First-principles data

formula; space group; system; method; remark; result
PtPd₆Au; P4/mmm, #123; Ni(Pt) center, 1-in-4 replacement; DFT (PBEsol); -; "electronic DOS in a window of about ±0.4 eV centered on the Fermi energy 1.528 states/eV per atom; spin polarisation in the vicinity of the Fermi level -10.47 %; net magnetic moment of the simulation cell (spin only) 4.415 Bohr magnetons; largest single-site spin moment (m_max) 0.955 Bohr magnetons"
Al3PAsSb; C2221; (110) surface, 11.0 Å film; DFT (r2SCAN); -; calculated energy gap 0.37 eV
TiVO4; P21/m; (010) surface, 7.3 Å film; hybrid DFT (HSE06); -; valence band maximum below the vacuum level 6.62 eV
CaAl2Si2-type BaMg₂As₂; P3̄m1, #164; (112̄0) slab, 13.4 Å slab; TASK; -; CBM depth below vacuum 1.61 eV
YLuSc2InN5; C2; -; DFT (r2SCAN); doubtful; electron effective mass 0.41 m0
CaFePN; P4/nmm, #129; (100) slab, 3.6 Å slab; hybrid DFT (HSE06); doubtful: it includes the strain energy of another functional's geometry; surface energy γ 1.21 J/m²
Mo₅S₃Se₇; Cm, #8; sheet, thickness of 2 layers; MS0; doubtful; valence band maximum below the vacuum level 5.48 eV
ScGeSb₃Te₇; P3m1, #156; Cl(Te) center (site 6 of 7), 1-in-28 replacement; rVV10; -; calculated HOMO-LUMO gap 0.000 eV
RuRh₄Al₅; P4/mmm, #123; (110) slab, 8.4 Å slab; DFT (LDA); -; electronic DOS in a window of about ±0.2 eV centered on the Fermi energy 0.547 states/eV per atom
Ti₂Mo₃Si₃; Ibam, #72; -; DFT (PBEsol); -; calculated energy gap 0.00 eV
Au₅Ag; Cmmm, #65; (010) slab, 12.4 Å slab; SOGGA; doubtful: it includes the strain energy of another functional's geometry; surface energy γ 1.29 J/m²
Co₂InAg₃Cu₄; Amm2, #38; -; MACE-MPA-0 (machine-learned potential); -; largest normal-mode wavenumber at the simulation cell's Brillouin-zone center 206.5 cm-1